First-principles data

At the DFT (r2SCAN) level, MoPdPt (Cmmm) ((1,1) superlattice) shows a mean distance from Pt to its 12 nearest neighbours of 2.789 Å.
According to DFT (r2SCAN), CrFeIrPt (Pmm2) ((2,2) superlattice) (remark: not the ground state) has a mean distance from Pt to its 12 nearest neighbours of 2.738 Å.
At the DFT (r2SCAN) level, AgPtCu2 (P2/c) (2 + 2 superlattice) shows a mean distance from Pt to its 12 nearest neighbours of 2.706 Å and a mean distance from Ag to its 12 nearest neighbours of 2.728 Å.